crystal  symmetry  case  functional  remark  result
monoclinic ZrO₂  -  substitutional Ir on the Zr site (IrZr), charge +1, spin 1, about C1 symmetry, nucleus: O with 1 Ir at 1.98 Å and 2 Zr at 2.20 to 2.22 Å, 1.98 Å from the atom with the most spin  r2SCAN on HSE06 geometries  the ground state is unsure; in a test radical the isotropic part was over 25% off the all-electron value  ¹⁷O A_iso -8.13 MHz; anisotropic ¹⁷O hyperfine coupling constant b (A∥ = a + 2b) -9.72 MHz
α-Al2O3  R-3c  Ga on Al's site next to interstitial O, charge -1, spin 1/2, about C1 symmetry, nucleus: O with 4 Al at 1.83 to 1.99 Å, 2.18 Å from the atom with the most spin  DD-PBE0 on HSE06 geometries  this charge is never the stable one  ¹⁷O A_iso -27.1 MHz; anisotropic ¹⁷O hyperfine coupling constant b (A∥ = a + 2b) -6.72 MHz; CQ(¹⁷O) 2.14 MHz; spin-up minus spin-down electron count in the atom's Voronoi cell 0.036 electrons